Calculated properties

Calculations on Al2Tl2Y5 [Cmce, no. 64] with r2SCAN (remark: the crystal is unstable) yield an energy released on reaction with solid magnesium of 0.32 eV per Mg atom.